DFT results

Within BEEF-vdW, the (100) surface of Sr3Cu2Ga7 (C2/m) (13.7 Å film) is found to have a workfunction of 3.32 eV.
Within r2SCAN, a slab model of the (11-20) surface of Ta$_2$VC$_2$ (about 9 Å thick (on the ordered crystal's own axes), with Nb for the outermost Ta) (remark: doubtful: the cells may be in different spin or electronic states, so their differences needn't come from the stated change) is found to have a workfunction of 3.62 eV.
Within r2SCAN, the HfV$_2$Ga$_4$ (101) surface (I4/mmm) (12.0 Å film) is found to have a workfunction of 4.68 eV.
Within r2SCAN, the AgCuZn$_2$ (11-20) surface (R-3m) (5.5 Å film) is found to have a workfunction of 4.29 eV.
Within HSE06, the Ni$_2$GaSi (110) surface (P4/mmm) (3.9 Å film) is found to have a workfunction of 4.89 eV.
Within sX-LDA, the TaPd$_2$Cu (110) surface (P4/mmm) (10.0 Å film) is found to have a workfunction of 4.50 eV.
the Mg$_5$YAg$_6$ (001) surface (P2/m) (21.3 Å film) was studied in PBEsol, where its workfunction equals 4.13 eV.
the BaMg$_3$La$_2$ (110) surface (P4/mmm) (11.3 Å film) was studied in BLYP, where its workfunction equals 1.74 eV.
the Ca$_4$PtAu (101) surface (P4/mmm) (16.2 Å film) was studied in PBEsol, where its workfunction equals 2.72 eV.
Chlorine substituting for sulfur (site 3 of 3) in a sheet of In$_2$S$_3$ (1 in 12) was studied in r2SCAN (remark: doubtful), where its workfunction equals 4.33 eV.
Within PBEsol, a slab model of the (110) surface of MnAu$_8$Cu$_2$ (about 8 Å thick (on the ordered crystal's own axes), with Pd for the outermost Au) is found to have a workfunction of 4.82 eV.
Within MS-B86bl, the (11-20) surface of mitrofanovite Pt3Te4 (R-3m) (10.0 Å film) is found to have a workfunction of 4.67 eV.
the GdPt$_2$Si$_2$ (100) surface (P4/nmm) (8.3 Å film) was studied in PBEsol, where its workfunction equals 4.31 eV.
the Pt$_2$AuAg$_8$ (100) surface (C2/m) (21.0 Å film) was studied in WC, where its workfunction equals 4.93 eV.
The (010) surface of Y5HfP6 (C2/m) (17.6 Å film) was studied in LDA, where its workfunction equals 3.58 eV.
the PtSi$_2$ (001) surface (Pnnm) (12.5 Å film) was studied in r2SCAN+SOC, where its workfunction equals 4.86 eV.
Within r2SCAN, a slab model of the (010) surface of Sc$_2$PtPdGa$_4$ (about 8 Å thick (on the ordered crystal's own axes), with Al for the outermost Ga) is found to have a workfunction of 4.39 eV.
Within SOGGA, the alpha-B (10-11) surface (R-3m) (8.0 Å film) is found to have a workfunction of 4.75 eV. When B (amorphous) is measured, the work function is 4.45 eV.
Within HSE06, the Nb$_5$VW$_4$ (101) surface (P4/mmm) (9.4 Å film) is found to have a workfunction of 3.81 eV.
Within MS-PBEl, the TiMoC (11-20) surface (R3m) (6.0 Å film) is found to have a workfunction of 3.21 eV.
Within HSE06, a slab model of the (110) surface of Sr$_4$Mg$_3$Zn$_2$ (about 8 Å thick (on the ordered crystal's own axes)) is found to have a workfunction of 2.63 eV.
the Ta$_4$WC$_5$ (110) surface (I4/mmm) (8.8 Å film) was studied in r2SCAN, where its workfunction equals 3.65 eV.
Within PBEsol, the (001) surface of LaIrAl2 (Cmcm) (3.7 Å film) is found to have a workfunction of 3.59 eV.
Within PBEsol, the MgAu$_2$Ga (10-10) surface (P6$_3$/mmc) (7.6 Å film) is found to have a workfunction of 4.43 eV.